Compound  Case  Functional  Remark  Result
amorphous SiO2 with 4.1 OH/nm²  band of the C-H stretch of CH2 bonded to C and N (mixed with the antisymmetric C-H stretch of CH2 bonded to two C; the highest in wavenumber of 3 such; 2 modes per cell) at the reacting site after the step O-H* + SiMe3(NC4H8) → O-SiMe2(NC4H8)* + CH4, supercell cross-section 1.5 nm²  rev-vdW-DF2  not checked against measurements; one small patch, and a learned potential made the glass; the product may have lower forms  IIR per cell (E ⊥ surface) 1.8 km/mol
clean, 2×1-reconstructed (001) face of silicon  band of the Ge-H stretch of GeH2 bonded to Ge (mixed with the antisymmetric Ge-H stretch of GeH2 bonded to two Ge; the higher in wavenumber of 2 such; one mode per cell) at the reacting site after the step Ge2H6(g) → Ge2H5* + H* (at the two atoms of one dimer (bare Si and bare Ge)), supercell cross-section 2.4 nm²  PBEsol  not checked against measurements; the product may have lower forms; rough, from few k-points  IR band intensity per simulation cell (sum over both field directions parallel to the surface) 58 km/mol